Calculated properties

1. Ga₃Sc₄N₇ (R3m): DFT-r2SCAN ε(0) 81.2
2. orthorhombic Bi₂SiO₅ (Cmc2₁): DFT-r2SCAN ε(0) 34.6; vs observed: static permittivity = 30 (orthorhombic)
3. WCaBa₂O₆ (C2/m): DFT-PBEsol ε(0) 27.9
4. Zn₂MgSeTe₂ (Imm2): DFT-r2SCAN ε(0) 9.1